Simulation summary

Tl2WCl4Br2 (No. 12) | r²SCAN | ΔEf -1.00 eV atom⁻¹
ordered Tl2S0.5Te0.25Se0.25 (No. 2) | PET-MAD-S 1.6 (machine-learned potential) | ΔEf -0.44 eV atom⁻¹
Ge3SeTe2 (No. 156) | LAK (remark: doubtful: it includes the strain energy of another functional's geometry) | ΔEf 0.03 eV atom⁻¹
Mg6PtGa2 (No. 189) | HSE06 (remark: doubtful: it includes the strain energy of another functional's geometry) | ΔEf -0.37 eV atom⁻¹